First-principles data

TiSi3O8 (space group P2/m) by SevenNet-l3i5 (machine-learned potential) => average volume per atom 8.7 A^3/atom
InGaN2 (space group P3m1), +0.75% biaxial strain in the (0001) plane by GFN1-xTB (tight binding) => average volume per atom 15.1 A^3/atom